First-principles data

crystal & system & theory & total spin population on the Ga atoms [electrons] & total spin population on the Mn atoms [electrons] & total spin population on the N atoms [electrons] & total spin population on the P atoms [electrons] \\
\hline
wurtzite gallium nitride & complex formed by a Mn atom occupying a Ga lattice site and a P atom occupying a N lattice site (Mn$_{\mathrm{Ga}}$–P$_{\mathrm{N}}$), defect charge +2, total spin 1, approximate point group C3v & PBEsol on HSE06 geometries & 0.13 & 1.78 & 0.09 & -0.01 \\